{"compound": "SrNiCu2Ga4", "space_group": "R-3m", "method": "LDA", "remark": "doubtful: it includes the strain energy of another functional's geometry", "enthalpy of formation [eV per atom]": -0.30}
{"compound": "AgGaSeTe", "space_group": "I2₁2₁2₁", "system": "phosphorus substitutional on tellurium, substituted fraction x = 1/8", "method": "r2SCAN", "substitutional energy [eV]": 1.05}
{"compound": "S₂SnTe₂W", "space_group": "Cm", "system": "antimony substitutional on tellurium (9-fold site), substituted fraction x = 1/12", "method": "rVV10", "remark": "doubtful", "substitutional energy [eV]": 0.25}
{"compound": "Ir₅PtRh₂", "space_group": "C222", "method": "SCAN+rVV10", "calculated band gap E_g [eV]": 0.00}